Simulation summary

With LAK on r2SCAN geometries, we obtain for a Zn atom (bonded to 4 O; 3.41 Å from the defect) at interstitial H (charge -1; as H on metal; nearest metals Ga at 1.6 Å, Zn at 2.0 Å, Ga at 2.7 Å, Ga at 2.8 Å and Zn at 3.0 Å) in InGaZnO4 (amorphous, quench rate = 3 K/ps) (remark: such values missed their lab check; a learned potential made the glass; usually not the lowest form at this charge; the sign means little, as η is near 1) a nuclear quadrupole coupling constant C_Q of ⁶⁷Zn of -32.5 MHz.